First-principles data

Calculations on the (001) face of Co<sub>2</sub>GeSi (P2<sub>1</sub>, no. 4) (9.1-Å-thick slab) with GGA-PBE yield a mean distance to the nearest neighbour of 2.299 Å, a distance between the film's outermost nuclei of 8.422 Å and a shortest distance between two atoms of 2.225 Å.
With DFT-LDA, we obtain for the (001) surface of FeB-type TiSi (Pnma) (9.9 Å film) a mean distance to the nearest neighbour of 2.429 Å, a distance between the film's outermost nuclei of 9.039 Å and a shortest distance between two atoms of 2.350 Å.
With GGA-PBE, we obtain for the (0001) face of iridium zinc silicide Ir<sub>2</sub>ZnSi<sub>2</sub> (P-3m1, no. 164) (5.5-Å-thick slab) a mean distance to the nearest neighbour of 2.425 Å, a distance between the film's outermost nuclei of 3.331 Å and a shortest distance between two atoms of 2.401 Å.
With GGA-PBEsol, we obtain for the (11-20) face of AgCuAl<sub>2</sub> intermetallic (P-6m2, no. 187) (5.7-Å-thick slab) a mean distance to the nearest neighbour of 2.491 Å, a distance between the film's outermost nuclei of 4.284 Å and a shortest distance between two atoms of 2.437 Å.
Calculations on the (11-20) face of Al<sub>2</sub>AsSb (R3m, no. 160) (10.6-Å-thick slab) with GGA-PBE yield a mean distance to the nearest neighbour of 2.522 Å, a distance between the film's outermost nuclei of 9.312 Å and a shortest distance between two atoms of 2.446 Å.
Calculations on a two-dimensional (2D) nanosheet of NbSSe (P3m1, no. 156) (1 layer thick) with PBE+D3(BJ) yield a mean distance to the nearest neighbour of 2.515 Å, a height between the outermost atoms of 3.231 Å and a lattice constant a of 3.386 Å.
With GGA-PBE, we obtain for the (001) face of NaCl-type scandium monoantimonide (8.8-Å-thick slab) a mean distance to the nearest neighbour of 2.887 Å, a distance between the film's outermost nuclei of 6.100 Å and a shortest distance between two atoms of 2.829 Å.
With GGA-PBE, we obtain for the (0001) surface of h-MgO (P63/mmc) (8.5 Å film) a mean distance to the nearest neighbour of 2.034 Å, a distance between the film's outermost nuclei of 6.417 Å and a shortest distance between two atoms of 2.034 Å.
With DFT-LDA, we obtain for the (11-20) face of InGaAsSb (R3m, no. 160) (8.5-Å-thick slab) a mean distance to the nearest neighbour of 2.541 Å, a distance between the film's outermost nuclei of 7.571 Å and a shortest distance between two atoms of 2.450 Å.
With PBE+D3(BJ), we obtain for a two-dimensional (2D) nanosheet of MoSeTe (P2<sub>1</sub>/m, no. 11) (1 layer thick) a mean distance to the nearest neighbour of 2.608 Å, a height between the outermost atoms of 3.736 Å, a lattice constant a of 3.246 Å and a lattice constant b of 6.290 Å.
With GGA-PBEsol, we obtain for the (001) face of hafnium molybdenum silicide HfMoSi (Pnma, no. 62) (12.2-Å-thick slab) a mean distance to the nearest neighbour of 2.561 Å, a distance between the film's outermost nuclei of 10.55 Å and a shortest distance between two atoms of 2.470 Å.
With PBE+D3(BJ), we obtain for a two-dimensional (2D) nanosheet of BiSbTe<sub>3</sub> (P2<sub>1</sub>/m, no. 11) (1 layer thick) a mean distance to the nearest neighbour of 3.025 Å, a height between the outermost atoms of 7.507 Å, a lattice constant a of 4.291 Å and a lattice constant b of 7.444 Å.
Calculations on the (111) face of L12 TiZn<sub>3</sub> (Pm-3m, no. 221) (6.7-Å-thick slab) with GGA-PBEsol yield a mean distance to the nearest neighbour of 2.680 Å, a distance between the film's outermost nuclei of 4.467 Å and a shortest distance between two atoms of 2.651 Å.
With GGA-PBE, we obtain for the (11-20) face of magnesium antimonide Mg<sub>2</sub>Sb<sub>3</sub> (P-3m1, no. 164) (9.6-Å-thick slab) a mean distance to the nearest neighbour of 2.870 Å, a distance between the film's outermost nuclei of 7.078 Å and a shortest distance between two atoms of 2.803 Å.
Calculations on the (110) face of NaBi intermetallic (P4/mmm, no. 123) (7.2-Å-thick slab) with GGA-PBEsol yield a mean distance to the nearest neighbour of 3.373 Å, a distance between the film's outermost nuclei of 5.496 Å and a shortest distance between two atoms of 3.346 Å.
With GGA-PBE, we obtain for the (110) face of MgLiBi intermetallic (F-43m, no. 216) (9.3-Å-thick slab) (remark: doubtful: the cells may differ in a second way, such as a distortion that only some of them made, so their differences needn't come from the stated change) a mean distance to the nearest neighbour of 2.852 Å, a distance between the film's outermost nuclei of 8.016 Å and a shortest distance between two atoms of 2.817 Å.
Calculations on a film with its surfaces parallel to the (0001) planes of Mg<sub>3</sub>Au intermetallic (t ≈ 8 Å, outermost Mg atoms replaced with Mn) with GGA-PBE yield a mean distance to the nearest neighbour of 2.708 Å, a height between the outermost atoms of 6.486 Å and a distance from a replaced site to the nearest atom of the rest of the film of 2.693 Å.
With GGA-PBEsol, we obtain for the (10-10) face of anti-NiAs-type rhodium monoboride (11.6-Å-thick slab) a mean distance to the nearest neighbour of 2.085 Å, a distance between the film's outermost nuclei of 10.50 Å and a shortest distance between two atoms of 1.962 Å.
Calculations on the (10-11) face of SnSb<sub>2</sub>S<sub>2</sub>Te<sub>2</sub> (R-3m, no. 166) (3.5-Å-thick slab) with r²SCAN yield a mean distance to the nearest neighbour of 2.658 Å, a distance between the film's outermost nuclei of 3.443 Å and a shortest distance between two atoms of 2.482 Å.
Calculations on the (11-20) face of Pb<sub>2</sub>SSe (R-3m, no. 166) (8.6-Å-thick slab) with GGA-PBE yield a mean distance to the nearest neighbour of 2.792 Å, a distance between the film's outermost nuclei of 6.502 Å and a shortest distance between two atoms of 2.752 Å.
Calculations on the (010) face of Pt<sub>2</sub>Pd<sub>3</sub> intermetallic (Immm, no. 71) (7.9-Å-thick slab) with GGA-PBE yield a mean distance to the nearest neighbour of 2.736 Å, a distance between the film's outermost nuclei of 5.989 Å and a shortest distance between two atoms of 2.666 Å.
Calculations on the (010) face of indium gallium nitride InGaN<sub>2</sub> (Pmc2<sub>1</sub>, no. 26) (11.7-Å-thick slab) with GGA-PBEsol yield a mean distance to the nearest neighbour of 1.979 Å, a distance between the film's outermost nuclei of 9.575 Å and a shortest distance between two atoms of 1.931 Å.
With r²SCAN, we obtain for the (100) face of SrAl<sub>4</sub> intermetallic (I4/mmm, no. 139) (13.2-Å-thick slab) a mean distance to the nearest neighbour of 2.794 Å, a distance between the film's outermost nuclei of 11.34 Å and a shortest distance between two atoms of 2.613 Å.
Calculations on the (0001) face of corundum-type indium sesquioxide (R-3c, no. 167) (4.8-Å-thick slab) with GGA-PBEsol yield a mean distance to the nearest neighbour of 2.024 Å, a distance between the film's outermost nuclei of 3.118 Å and a shortest distance between two atoms of 1.991 Å.